## Ca3Cd2Cu2As4 (calcium cadmium copper arsenide) [P-3m1, #164]
DFT (r2SCAN) results
wavenumber of the lowest-lying optical phonon at the Brillouin zone centre (negative if imaginary): 48.89 cm-1

## NiCu2Sn2 [P-6m2], on the lattice of PdCu2Sn2
DFT (PBEsol) results
wavenumber of the lowest-lying optical phonon at the Brillouin zone centre (negative if imaginary): 67.24 cm-1

## ordered ZrIn0.5Al0.5 [P4/mmm, #123], under biaxial strain of +1% in the (100) plane
PET-MAD-S 1.6 (machine-learned potential) results
wavenumber of the lowest-lying optical phonon at the Brillouin zone centre (negative if imaginary): 95.77 cm-1

## MgMoN2 (magnesium molybdenum nitride) [P63/mmc, #194], shear strain of +6.75% between the [0001] and [11-20] directions
DFT (PBEsol) results
wavenumber of the lowest-lying optical phonon at the Brillouin zone centre (negative if imaginary): 114.2 cm-1
relative permittivity ε_r (electronic contribution, averaged over directions): 11.55
n_∞ (orientational average): 3.398

## CN [Pnnm, #58], uniaxial [010] strain of +1%
DFT (PBEsol) results
wavenumber of the lowest-lying optical phonon at the Brillouin zone centre (negative if imaginary): 294.0 cm-1

## TiRu2PtAl2 [Cmmm]
hybrid DFT (HSE06) results
wavenumber of the lowest-lying optical phonon at the Brillouin zone centre (negative if imaginary): 123.1 cm-1

## AsAt3 [R-3, #148], under 3 GPa pressure
DFT (LDA) results
wavenumber of the lowest-lying optical phonon at the Brillouin zone centre (negative if imaginary): 39.17 cm-1

## HfCuNiAl [F-43m]
SevenNet-l3i5 (machine-learned potential) results
wavenumber of the lowest-lying optical phonon at the Brillouin zone centre (negative if imaginary): 94.51 cm-1

## NaCaLaBr6 (sodium calcium lanthanum bromide) [P3, #143], with the lattice vectors of NaSrLaBr6
DFT (r2SCAN) results
wavenumber of the lowest-lying optical phonon at the Brillouin zone centre (negative if imaginary): 50.95 cm-1
relative permittivity ε_r (electronic contribution, averaged over directions): 3.729
n_∞ (orientational average): 1.931
double refraction (n_e − n_o): 0.042

## Sr2HgP2 [I4/mmm]
DFT (r2SCAN) results
wavenumber of the lowest-lying optical phonon at the Brillouin zone centre (negative if imaginary): 49.42 cm-1

## NaZnP [P4/nmm]
DFT (PBEsol) results
wavenumber of the lowest-lying optical phonon at the Brillouin zone centre (negative if imaginary): 109.5 cm-1
average lattice thermal conductivity at 300 K: 3.244 W/mK
lattice thermal conductivity κ_⊥ (normal to c) at 300 K: 3.778 W/mK
c-axis κ_lat at 300 K: 2.177 W/mK
lattice thermal conductivity (κ_xx + κ_yy + κ_zz)/3 at 300 K with one isotope per element: 3.277 W/mK

## Ru5Cu [P-62m]
DFT (PBEsol) results
wavenumber of the lowest-lying optical phonon at the Brillouin zone centre (negative if imaginary): 162.3 cm-1
phonon-limited basal-plane resistivity at 300 K: 26.84 uOhm cm
phonon-induced electrical resistivity in the c direction at 300 K: 21.34 uOhm cm
electron-phonon coupling constant λ: 0.411
conduction-electron mean free path at 300 K: 4.552 nm

## AgIn2Sb (silver indium antimonide) [Cm, #8]
PET-OMAD-S (machine-learned potential) results
wavenumber of the lowest-lying optical phonon at the Brillouin zone centre (negative if imaginary): 21.92 cm-1

## AlGa2B2As5 [Cm, #8]
MACE-MPA-0 (machine-learned potential) results
wavenumber of the lowest-lying optical phonon at the Brillouin zone centre (negative if imaginary): 64.54 cm-1

## GaAlAu4Mg2Ca2 [C222, #21]
DFT (r2SCAN) results
wavenumber of the lowest-lying optical phonon at the Brillouin zone centre (negative if imaginary): 47.39 cm-1

## SiO2 [P6322, #182]
DFT (r2SCAN) results
wavenumber of the lowest-lying optical phonon at the Brillouin zone centre (negative if imaginary): -25.83 cm-1
n_∞ (orientational average): 1.445
double refraction (n_e − n_o): 0.004
experiment: SiO2 (quartz, P3121): refractive index 1.5 (rounded), size of the birefringence 0.009 (approximate value)

## Al2In4NP5 [Pm, #6]
DFT (r2SCAN) results
wavenumber of the lowest-lying optical phonon at the Brillouin zone centre (negative if imaginary): 54.17 cm-1

## CsI2 [C2/m], +4.5% shear strain between [010] and [100]
hybrid DFT (HSE06) results
wavenumber of the lowest-lying optical phonon at the Brillouin zone centre (negative if imaginary): 10.80 cm-1

## RbIF [I4/mmm, #139], with the lattice vectors of CsIF
DFT (r2SCAN) results
wavenumber of the lowest-lying optical phonon at the Brillouin zone centre (negative if imaginary): 30.90 cm-1

## AgGaTe2O8 [C2/m]
MACE-MPA-0 (machine-learned potential) results
wavenumber of the lowest-lying optical phonon at the Brillouin zone centre (negative if imaginary): 39.11 cm-1

## ordered Zr0.25Ti0.75Si [Cm, #8], uniaxial [100] strain of -2%
DFT (PBEsol) results
wavenumber of the lowest-lying optical phonon at the Brillouin zone centre (negative if imaginary): 151.5 cm-1

## intermetallic Ta2Al3Pb [Fmmm, #69]
PET-MAD-S 1.6 (machine-learned potential) results
wavenumber of the lowest-lying optical phonon at the Brillouin zone centre (negative if imaginary): -36.51 cm-1

## B3AlP2Sb2 [P3m1]
MACE-MPA-0 (machine-learned potential) results
remark: doubtful: it relaxed to a cell whose proportions differ from the given one's by over 8%
wavenumber of the lowest-lying optical phonon at the Brillouin zone centre (negative if imaginary): 50.20 cm-1

## BeZnSe2 [Pna21], at 6 GPa
DFT (PBEsol) results
wavenumber of the lowest-lying optical phonon at the Brillouin zone centre (negative if imaginary): 60.32 cm-1
relative permittivity ε_r (electronic contribution, averaged over directions): 6.743
n_∞ (orientational average): 2.597